DFT results

Compound & Case & Method & Remark & Result \\
\hline
amorphous In-Ga-O with In:Ga = 2:1 & O atom (bonded to 3 In and 1 Ga at 1.86 to 2.32 Å), pristine, quenched model 8 & HSE06 on r2SCAN geometries & such values missed their lab check; a learned potential made the glass & electric quadrupole coupling constant C_Q of the O-17 nucleus -3.55 MHz \\
amorphous Ga2O3 & O atom (bonded to 3 Ga; 3.66 Å from the defect) at an O vacancy holding two H (charge +2; as one H on metal and a hydroxyl; the missing O was bonded to 3 Ga; nearest metals Ga at 1.7 Å, Ga at 2.1 Å, Ga at 2.9 Å, Ga at 3.3 Å and Ga at 3.4 Å) & LAK on r2SCAN geometries & such values missed their lab check; a learned potential made the glass & electric quadrupole coupling constant C_Q of the O-17 nucleus 6.72 MHz \\
amorphous Ga-Zn-O with Ga:Zn = 1:2 & O atom (bonded to 1 Ga and 3 Zn; 2.94 Å from the defect) at an O vacancy holding one H (charge +1; as H on metal; the missing O was bonded to 1 Ga and 3 Zn; nearest metals Ga at 1.8 Å, Zn at 2.3 Å, Zn at 2.4 Å, Zn at 2.5 Å and Zn at 3.6 Å) & LAK on r2SCAN geometries & such values missed their lab check; a learned potential made the glass; the sign means little, as η is near 1 & electric quadrupole coupling constant C_Q of the O-17 nucleus -1.44 MHz \\
amorphous In-Ga-Zn oxide (In:Ga:Zn = 1:2:1) & O atom (bonded to 3 Ga; 2.76 Å from the defect) at interstitial H (charge -1; as a hydroxyl; nearest metals Ga at 2.4 Å, Ga at 2.4 Å, In at 2.8 Å, Ga at 2.9 Å and Ga at 3.0 Å) & r2SCAN meta-GGA & such values missed their lab check; a learned potential made the glass; it may ionize in a larger cell; metals trap two of the electrons, and in HSE06 such forms are almost never as stable as charge +1; includes a lasting rearrangement of the glass; the sign means little, as η is near 1 & electric quadrupole coupling constant C_Q of the O-17 nucleus 5.45 MHz; ηQ 0.90 \\
amorphous Ga-Zn-O with Ga:Zn = 1:1 & O atom (bonded to 2 Ga and 1 Zn; 2.88 Å from the defect) at an O vacancy holding two H (charge +2; as one H on metal and a hydroxyl; the missing O was bonded to 2 Ga and 1 Zn; nearest metals Ga at 1.8 Å, Zn at 2.2 Å, Ga at 2.9 Å, Zn at 3.1 Å and Ga at 3.2 Å) & r2SCAN meta-GGA & such values missed their lab check; a learned potential made the glass & electric quadrupole coupling constant C_Q of the O-17 nucleus 5.88 MHz; ηQ 0.18 \\
amorphous In-Ga-O with In:Ga = 1:5 & O atom (bonded to 3 Ga at 1.83 to 1.87 Å), pristine, quenched model 4 & HSE06 on r2SCAN geometries & such values missed their lab check; a learned potential made the glass & electric quadrupole coupling constant C_Q of the O-17 nucleus 5.82 MHz \\
amorphous multicomponent oxide with In, Ga and Zn cations in a mole ratio of 3:2:1 & O atom (neighbours Ga at 1.89 Å (which has 4 O), Ga at 1.93 Å (3 O), Zn at 2.02 Å (5 O), In at 2.35 Å (5 O); 2.51 Å from the defect) at an O vacancy holding one H (charge +1; as H on metal; the missing O was bonded to 2 In, 1 Ga and 1 Zn; nearest metals Ga at 1.9 Å, Zn at 2.1 Å, In at 2.3 Å, In at 2.7 Å and In at 3.2 Å) & LAK on r2SCAN geometries & such values missed their lab check; a learned potential made the glass; the sign means little, as η is near 1 & electric quadrupole coupling constant C_Q of the O-17 nucleus -3.07 MHz; ηQ 0.97 \\
a-InGaZnO4 (low density, 5.53 g/cc) & O atom (bonded to 1 Ga and 3 Zn; to 1 Ga and 2 Zn without the defect; 3.42 Å from the defect) at an O vacancy holding one H (charge -1; as H on metal; the missing O was bonded to 1 Ga and 2 Zn; nearest metals Zn at 1.2 Å, Zn at 1.8 Å, Ga at 1.9 Å, Zn at 3.3 Å and Ga at 3.8 Å) & LAK on r2SCAN geometries & such values missed their lab check; a learned potential made the glass; it may ionize in a larger cell; metals trap two of the electrons, and in HSE06 such forms are almost never as stable as charge +1 & electric quadrupole coupling constant C_Q of the O-17 nucleus -2.16 MHz \\